Computed values

* tetragonal Hg1 P2(001) surface (P43212), thickness t = 19.6 Å: r²SCAN surface energy 0.39 J/m2